Simulation summary

Mg₃CdSe₄ (P4̄3m, #215), Se-site Sb, 1 in 16
functional: r2SCAN-L
remark: doubtful: it includes the strain energy of another functional's geometry
substitution energy: 2.98 eV

Hf₂TiRu₄Al (Pmmm, #47)
functional: HSE
theoretical band gap: 0.00 eV

Sc₂AsSb(110) surface (P4/mmm, #123), 11.2 Å film
functional: r²SCAN
remark: doubtful: the gap is so narrow that the bands may be crossed or inverted
theoretical Eg (direct): 0.032 eV

ζ-niobium pentoxide, Nb-site Rh, 1 in 8
functional: HSE
cell length a: 12.70 Å
unit-cell parameter b: 4.899 Å
cell length c: 5.535 Å
average distance from the dopant site to its 6 nearest neighbors: 1.958 Å
atomic volume change ΔΩ/Ω0: -1.029 %

ScCr₂Ga₄(101) surface (I4/mmm, #139), 7.8 Å film
functional: GGA-PBEsol
remark: doubtful
surface energy γ: 1.48 J m⁻²

Pb₂SeTe(100) surface (Pmmn, #59), 8.8 Å film
functional: GGA-PBEsol
E_vac − E_CBM: 3.89 eV

monoclinic gadolinium niobate
functional: LDA
maximum local spin moment: 6.908 μ_B

MgZn₂Te₃(010) surface (Cc, #9), 13.2 Å film
functional: optPBE-vdW
E_vac − E_CBM: 3.69 eV

Ga₄AlP₄As(100) surface (I4̄m2, #119), 7.8 Å film
functional: mBEEF
remark: doubtful: it includes the strain energy of another functional's geometry
surface energy γ: 0.81 J m⁻²

Mg2Cd3SSe4 (R3m)
functional: TASK
electron effective mass m*: 0.21 m0

TaNb3Co4P4 (Pm)
functional: r²SCAN
ΔHf: -0.87 eV per atom

Cu₃Co₂Pt₄ (C2/m, #12)
functional: MACE-MPA-0 (machine-learned potential)
θD from the mean sound velocity: 306.4 K

Mg₃Zn₃S₂Te₄ (Cm, #8), neutral missing S atom (next to 1 Mg and 3 Zn), 36-atom cell, from the pure elements
functional: SCAN+rVV10
remark: doubtful: it includes the strain energy of another functional's geometry
defect formation energy: 4.02 eV

Fe2Pt5Ni5 (C2/m), neutral Ni vacancy (next to 4 Ni and 8 Pt), 36-atom cell, from the pure elements
functional: GGA-PBEsol
defect formation energy: 1.42 eV

ZnAlGaSeTe₃ (P1, #1)
functional: vdW-DF2
hole effective mass mh* harmonically averaged over directions: 0.279 m0

B20 nickel monosilicide (P2₁3, #198), Ni-site Co, 1 in 16
functional: LAK
remark: doubtful: the average over energy may be far from the value at the Fermi level itself, and can even change the other way
mean density of states in a window of roughly ±0.4 eV centred on EF: 0.311 states/eV per atom

Zr12PdIn3 (P4/mmm)
functional: r²SCAN
cell length a: 4.438 Å
cell length c: 17.73 Å

Mg₃ScPt₁₂ (P4/mmm, #123), neutral Sc-on-Mg antisite (site 2 of 2), 32-atom cell, from the pure elements
functional: r2SCAN+SOC
remark: doubtful: it includes the strain energy of another functional's geometry
defect formation energy: -1.98 eV

MgAg₁₄Al (Amm2, #38), neutral interstitial H atom, 32-atom cell, from the pure elements
functional: GGA-PBEsol
defect formation energy: 0.43 eV

ScAuGa (P6₃/mmc, #194)
functional: r²SCAN
cell length a: 4.402 Å
cell length c: 6.509 Å

thallium metaphosphate (P2₁/c, #14)
functional: HSE
shortest interatomic contact: 1.486 Å

In₃GaP₂Sb₂ (P3m1, #156), In-site Sn (next to 3 P and 1 Sb), 8.33% Sn
functional: r²SCAN
cell length a: 4.345 Å
cell length c: 14.18 Å
average distance from the dopant site to its 4 nearest neighbors: 2.713 Å
atomic volume change ΔΩ/Ω0: 0.716 %

Hf5RhSb2 (I4/mcm), (101) surface, 12.2 Å film
functional: r2SCAN+D3(BJ)
mean density of states in a window of roughly ±0.2 eV centred on EF: 0.871 states/eV per atom

TiWB₂(110) surface (Amm2, #38), 4.4 Å film
functional: WC
remark: doubtful: it includes the strain energy of another functional's geometry
surface energy γ: 3.59 J m⁻²

SrSbS₂I(110) surface (P2₁/m, #11), 8.4 Å film
functional: r²SCAN
remark: doubtful: the cells may differ in a second way, such as a distortion that only some of them made, so their differences needn't come from the stated change
theoretical band gap: 2.41 eV

Ti₃S₅Te (P3m1, #156), Te-site P, 1 in 4
functional: vdW-DF-cx
mean density of states in a window of roughly ±0.4 eV centred on EF: 0.314 states/eV per atom

ZrTiSnS6 (R3), sheet, 1 layer
functional: rVV10
average nearest-neighbor distance: 2.489 Å
thickness between the outermost atoms: 2.913 Å
cell length a: 6.308 Å

NbVIr2 (P4/mmm)
functional: RPA@r2SCAN
ΔE_mix vs. P4/mmm NbIr and P4/mmm VIr: 10.91 meV/atom

CrMo₃C₂N₂(112̄0) surface (P3m1, #156), 7.0 Å film
functional: r²SCAN
remark: doubtful
mean density of states in a window of roughly ±0.2 eV centred on EF: 0.472 states/eV per atom
degree of spin polarisation around EF: 1.31 %
maximum local spin moment: 2.006 μ_B

Sr₃In₂As₄ (C2/m, #12)
functional: GW (G₀W₀@r2SCAN)
theoretical band gap: 0.81 eV

La₂AsSb (P4/mmm, #123)
functional: GGA-PBEsol
c33: 154.6 GPa
c44: 22.39 GPa
isotropic Poisson ratio (VRH): 0.261
longitudinal wave velocity of the polycrystalline aggregate: 4.187 km/s
transverse sound velocity vt of the polycrystalline aggregate: 2.382 km/s
θD from the mean sound velocity: 250.6 K

Ta2WRu9 (P4/mmm), neutral Ru vacancy (site 1 of 4), 48-atom cell, from the pure elements
functional: r²SCAN
defect formation energy: 2.49 eV